- K3Au3I8 (C2/c): r²SCAN+rVV10 ρ$_{calc}$ 5.49 g/cm^3, ΔE vs. competing phases 10 meV/atom, cohesion energy 2.61 eV atom⁻¹
- ZrCl$_{4}$ (Pca2$_{1}$), V$_{\mathrm{Zr}}^{×}$, Zr-rich growth conditions: r²SCAN+rVV10 energy of formation 11.22 eV
- MgHg$_{3}$Te$_{4}$ (P-43m), Te$_{\mathrm{Hg}}$: the study of a defect in DD-RSH-CAM (in r²SCAN+rVV10's lattice) donor level below the CBM (DD-RSH-CAM) 0.56 eV, distance of the deepest charge transition level from the closer band edge, calculated with DD-RSH-CAM 0.43 eV
- kesterite Li$_{2}$CuPS$_{4}$: r²SCAN ρ$_{calc}$ 2.64 g/cm^3, ΔE vs. competing phases 4 meV/atom, cohesion energy 3.62 eV atom⁻¹
- Rb2K3CuAs2 (P63/mmc): r²SCAN calculated min. direct gap 0.61 eV
- Ba$_{3}$Sc$_{2}$O$_{6}$ (I4/mmm): r²SCAN+rVV10 DOS effective mass of electrons m$_{de}$ 2.05 m₀, density of states effective mass of holes m$_{dh}$ 2.70 m₀, smallest vertical gap to the next band up among states near the conduction band edge 2.21 eV, smallest principal value of the conduction-band effective mass tensor 0.73 m₀, energy separation between the CBM and the opposite-spin conduction band edge 0.00 eV, energy separation to the next conduction band at the CBM 2.30 eV
- NbRe (Cmmm), isolated Cu impurity: r²SCAN solution energy of Cu relative to its pure element 1.01 eV, heat of solution of copper at its solubility limit 1.01 eV, Cu-induced volume change per dopant atom -1.6 Å3, excess of the dissolution enthalpy at saturation over its element-referenced value 0.00 eV
- Ag2MgSiTe4 (I-4, no. 82), carriers: holes: HSE06 with spin-orbit coupling where it matters, at 300 K density of states effective mass of holes calculated with the HSE06 hybrid functional 0.60 m₀